[r2SCAN+U] BaV8O16 in P-1: closest V–O contact distance = 1.81 Å, closest Ba–O contact distance = 2.85 Å